hydroxylated monoclinic HfO₂(-111) surface (2.3 terminal OH/nm², 2.3 bridging OH/nm²), surface Hf atom (bonded to 7 O, and to N of the adsorbate; 1.9 Å below the adsorbate-free surface's top heavy atom) beside reacted W(NtBu)2(NMe2)2 (turned into C12H31N4OW (with OH from the slab, on Hf and O)), surface coverage 0.57 nm⁻²
functional: r2SCAN on r2SCAN+rVV10 geometries
remark: other products may be lower
ground-state Bader charge of Hf: 2.63 e
Bader charge of Hf with the core hole (hole charge included): 2.74 e